Simulation summary

Compound  Space group  System  Method  Surface V_O formation energy [eV]
scandium tungstate (Sc2W3O12)  Pbcn  -  r²SCAN  4.64
BaMnB2O5  P21/c  -  r2SCAN+U  5.86
Mn2Sn3O8  C2/m  -  r2SCAN+U  4.27
TaVO4 (tantalum vanadium oxide)  I41md  -  r2SCAN+U  4.07
Y3VO6 (yttrium vanadium oxide)  R-3  element: O, face: (0 0 1)  r2SCAN+U  5.24
barium pyrovanadate (Ba2V2O7)  P-1  -  r2SCAN+U  4.52
CrVMoO7 (chromium vanadium molybdenum oxide)  P-1  -  r2SCAN+U  3.83
Y3MoO7 (yttrium molybdenum oxide)  C2221  -  r2SCAN+U  4.02